DFT results

Crystal & Space group & Case & Theory & Remark & Result & experiment \\
\hline
Mg2HfTi2CN4 & R-3m & - & r2SCAN & - & computed energy band gap 0.0 eV & - \\
hexagonal CaW4Ru45Os6 & P-6m2 & - & r2SCAN & - & K0 326 GPa & - \\
cubic Ti4Ta7WRe3Al & Fm-3m & - & PBEsol & - & volume per atom 16 Å³/atom & - \\
monoclinic Mo25As19 (100) surface & Cm & - & r2SCAN & - & surface energy γ 1.3 J m⁻² & - \\
tetragonal KLaCu4O8 & I-4m2 & - & HSE06 & - & computed energy band gap 2.5 eV & - \\
monoclinic Hf6Ag2Hg4N3 (101) surface & C2/m & - & r2SCAN & - & surface energy γ 1.3 J m⁻² & - \\
Cs5La2Th10Ga30 & P6/mmm & - & r²SCAN+rVV10 & - & E_form -0.6 eV per atom & - \\
tetragonal CsSi & I4_1/a & - & HSE06 & - & computed smallest direct gap 1.76 eV; computed band gap with SOC 1.62 eV & - \\
monoclinic Ca2YTh3Sb6 & C2/c & - & r2SCAN & - & computed energy band gap 0.0 eV & - \\
monoclinic Ta2NbW5Os (910) surface & C2/m & - & r2SCAN & - & surface energy γ 3.2 J m⁻² & - \\
orthorhombic BaLaSiN3 & Cmce & - & DD-r²SCANH with spin-orbit coupling & - & offset of the lowest direct gap above the band gap computed with DD-r²SCANH 0.31 eV & - \\
monoclinic Rb9NaCu2O6 & C2/m & - & r²SCAN+rVV10 & - & mass per unit volume 4.04 g/cm3; energy of cohesion 3.02 eV per atom & - \\
rhombohedral Ni4Pt3 & R3 & - & r2SCAN & - & magnetization M 0.6 μ_B/atom & - \\
W4Ir4In3Ga & P-43m & (211) surface & PBEsol & - & surface energy γ 2.2 J m⁻² & - \\
CaVO2 & R-3m & - & r²SCAN+U & - & K0 148 GPa & - \\
monoclinic Mn2Ni3Ga & C2/m & - & r2SCAN & - & modulus of rigidity (G) 71 GPa; elastic modulus (E) 185 GPa & - \\
trigonal NbO2F & P3_121 & - & r²SCAN+rVV10 & - & mass per unit volume 4.01 g/cm3; ΔE vs. competing phases -18 meV per atom; energy of cohesion 6.45 eV per atom & NbO2F (Pm-3m): density = 4 g/cm³ \\
tetragonal RbBa2HfTaO7 & P4/mmm & - & r2SCAN & - & computed energy band gap 1.7 eV & - \\
monoclinic KNa11BiNb3O16 & C2 & - & HSE06 & - & computed energy band gap 3.9 eV & - \\
trigonal Ge3B7As3N7 & P3 & neutral N-site vacancy, N-rich & r2SCAN & - & defect formation enthalpy ΔHf 7.5 eV & - \\
cubic CdIr2Se4 & Fd-3m & - & r²SCAN+rVV10 & - & magnetization M 0.0 μ_B/atom & - \\
tetragonal KTaP2 & I-42d & - & r2SCAN & - & computed smallest direct gap 1.01 eV; computed band gap with SOC 0.88 eV & - \\
triclinic Ti(SO4)(OH)2 & P-1 & gap: G0W0 & the Bethe-Salpeter equation (on r²SCAN's bands, from G0W0's gap) & - & computed excitation energy of the lowest bright exciton (using the G0W0 quasiparticle gap) 4.51 eV & - \\
cubic TeO3 & Im-3 & - & r2SCAN & - & mass per unit volume 6.06 g/cm3; ΔE vs. competing phases 41 meV per atom; energy of cohesion 3.59 eV per atom & TeO3 (R-3c): density = 5.08 g/cm³ (288 to 298 K) \\
orthorhombic Rb2ZnCl4 (011) surface & Pnma & - & r²SCAN+rVV10 & - & surface energy γ 0.2 J m⁻² & - \\
orthorhombic Rh2InSn2Sb & Fmm2 & - & r2SCAN & - & modulus of rigidity (G) 53 GPa; elastic modulus (E) 140 GPa & - \\
monoclinic Ba3Al12S20 & P2_1 & - & r2SCAN & - & E_form -1.5 eV per atom & - \\
rhombohedral CuZr2N3 & R-3m & - & r2SCAN & - & K0 201 GPa & - \\
rhombohedral Ag2Te2Se (20-1) surface & R-3m & - & r2SCAN & on (20−1), next to Se and Te & dissociative chemisorption energy of H2 with fragments on neighbouring sites at the r²SCAN level -0.43 eV & - \\
orthorhombic CdGaBr3 & Pnma & - & r²SCAN+rVV10 & - & K0 19 GPa & - \\
triclinic Sc6V24C25 & P1 & - & r2SCAN & - & modulus of rigidity (G) 162 GPa; elastic modulus (E) 390 GPa & - \\
Ag3MgAu6Al2O6 & Cm & - & r2SCAN & - & K0 150 GPa & - \\